Simulation summary

[PBEsol on r2SCAN geometries] MIM structure with a monoclinic HfO2(010) dielectric, TiN(001) electrodes and 3.7 × 10¹⁴ cm⁻² of excess O, Ti vacancy (in the electrode's outer plane; nearest its centre are Ti at 1.8 Å, O at 2.0 Å and N at 2.1 Å) in a stack (remark: atoms' shifts narrowly missed their lab check; one small model of the interface; includes a wider rearrangement of the stack; atoms move off their sites): initial-state shift in the 2p binding energy of one titanium atom caused by the defect centered 1.8 Å away = -0.32 eV, initial-state shift in the 1s binding energy of one oxygen atom caused by the defect centered 2.0 Å away = 0.35 eV, initial-state shift in the 1s binding energy of one nitrogen atom caused by the defect centered 2.1 Å away = -0.43 eV, initial-state contribution to the defect-induced N 1s binding-energy shift ΔEB, averaged over 2 atoms at a distance of 2.2 Å from the defect center = -0.69 eV, defect-induced N 1s XPS binding energy shift in the initial-state approximation for the one atom of the lower-valued of 2 types located 2.3 Å from the center of the defect = -0.49 eV, defect-induced N 1s XPS binding energy shift in the initial-state approximation for the one atom of the higher-valued of 2 types located 2.3 Å from the center of the defect = -0.37 eV
[PBEsol on r2SCAN geometries] amorphous HfO2 and amorphous SiO2 between TiN(001) electrodes with 1.7 more O per nm², O on N's site (in the electrode's outer plane against the amorphous HfO2; nearest its centre are O at 0.0 Å, Ti at 2.1 Å and Ti at 2.2 Å) in a stack (remark: atoms' shifts narrowly missed their lab check; one small model of the interface; the stack has a lower, rebuilt form): initial-state shift in the 2p binding energy of one titanium atom caused by the defect centered 2.1 Å away = 0.15 eV, change in Ti 2p binding energy on introducing the defect (initial-state model, 3-atom average for the lower-valued of 2 kinds of site 2.2 Å from the defect centre) = 0.06 eV, defect-induced Ti 2p XPS binding energy shift in the initial-state approximation for the one atom of the higher-valued of 2 types located 2.2 Å from the center of the defect = 0.12 eV, initial-state shift in the 1s binding energy of one oxygen atom caused by the defect centered 2.8 Å away = 0.06 eV, initial-state contribution to the defect-induced N 1s binding-energy shift ΔEB, averaged over 4 atoms at a distance of 2.9 Å from the defect center = 0.05 eV, initial-state contribution to the defect-induced O 1s binding-energy shift ΔEB, averaged over 2 atoms at a distance of 3.0 Å from the defect center = 0.07 eV